First-principles data

compound & symmetry & case & method & result \\
\hline
KCuO2 & Cmcm & (100) surface, 6.7 Å film & r2SCAN meta-GGA & VBM depth below vacuum 3.97 eV \\
C4 Ti3 W1 & I4/mmm, no. 139 & (100) facet, d$_{slab}$ = 4.3 Å & r2SCAN+SOC & work function Φ 3.53 eV \\